Simulation summary

With TASK on r2SCAN geometries, we obtain for InP (F-43m) with Pb on 1.56% of the In sites (3.1×10²⁰ cm⁻³) (periodic array of neutral dopants, at the undoped r2SCAN+rVV10 lattice, no spin-orbit coupling) (remark: not checked against measurements) a calculated mean energy of the minority-spin Pb s level in the gap (above the valence band edge) of 1.59 eV, a calculated bottom of the minority-spin Pb s level in the gap (above the valence band edge) of 1.51 eV, a calculated top of the minority-spin Pb s level in the gap (above the valence band edge) of 1.64 eV, a filling of the minority-spin Pb s level in the gap of 0.0 % and a share on Pb of the minority-spin Pb s level in the gap of 28 %.